Computed values

Within r2SCAN+rVV10, an unsupported 6-cation-layer ZrO2 (010) slab cleaved from the monoclinic P21/c phase (2 NH3 adsorbed on each surface per 27 Å² cell) (remark: not checked against measurements) is found to have a spacing between cation layers 1 and 2 (counted from the surface, mean of both faces) of 2.617 Å, a spacing between cation layers 2 and 3 (counted from the surface, mean of both faces) of 2.625 Å and a spacing between cation layers 3 and 4 (counted from the surface, mean of both faces) of 2.614 Å.
Within r2SCAN+rVV10, an unsupported 4-cation-layer Hf0.5Zr0.5O2 (111) slab cleaved from the monoclinic P21/c phase (interleaved Hf and Zr atomic planes, adsorbate-free) (remark: not checked against measurements) is found to have a spacing between cation layers 1 and 2 (counted from the surface, mean of both faces) of 2.822 Å and a spacing between cation layers 2 and 3 (counted from the surface, mean of both faces) of 2.835 Å.
a free-standing (011) film of 8 cation layers cut from polar orthorhombic (Pca21) HfO2 (polar axis c, with 1 HCl taken up on each face per 37 Å² cell) was studied in r2SCAN+rVV10 (remark: not checked against measurements; it may have no barrier to the lower form; only metastable), where its spacing between cation layers 1 and 2 (counted from the polarization's positive face) equals 1.456 Å, its spacing between cation layers 2 and 3 (counted from the polarization's positive face) equals 1.961 Å, its spacing between cation layers 3 and 4 (counted from the polarization's positive face) equals 1.724 Å, its spacing between cation layers 4 and 5 (counted from the polarization's positive face) equals 1.863 Å, its spacing between cation layers 5 and 6 (counted from the polarization's positive face) equals 1.704 Å and its spacing between cation layers 6 and 7 (counted from the polarization's positive face) equals 1.903 Å.
Within r2SCAN+rVV10, a free-standing α-Ga2O3(01-12) thin film (corundum, R-3c, 8 cation layers) (indexed with a = 5.0 Å, b = 5.0 Å, c = 13.4 Å, coverage of 3 H2O per 27 Å² on each surface) (remark: not checked against measurements) is found to have a spacing between cation layers 1 and 2 (counted from the surface, mean of both faces) of 1.633 Å, a spacing between cation layers 2 and 3 (counted from the surface, mean of both faces) of 2.072 Å, a spacing between cation layers 3 and 4 (counted from the surface, mean of both faces) of 1.536 Å and a spacing between cation layers 4 and 5 (counted from the surface, mean of both faces) of 2.098 Å.
a freestanding anatase (I41/amd) TiO2 (001) slab with 6 cation layers (2×2 in-plane cell, 2 excess O bonded as peroxide on each of the two surfaces per 57 Å²) was studied in r2SCAN+rVV10 (remark: not checked against measurements), where its spacing between cation layers 1 and 2 (counted from the surface, mean of both faces) equals 2.360 Å, its spacing between cation layers 2 and 3 (counted from the surface, mean of both faces) equals 2.388 Å and its spacing between cation layers 3 and 4 (counted from the surface, mean of both faces) equals 2.381 Å.
Within r2SCAN+rVV10, a freestanding rutile-type SnO2 (P42/mnm) nanosheet with (101) faces and a thickness of 7 cation layers (uncovered surfaces) (remark: not checked against measurements) is found to have a spacing between cation layers 1 and 2 (counted from the surface, mean of both faces) of 2.609 Å, a spacing between cation layers 2 and 3 (counted from the surface, mean of both faces) of 2.667 Å and a spacing between cation layers 3 and 4 (counted from the surface, mean of both faces) of 2.652 Å.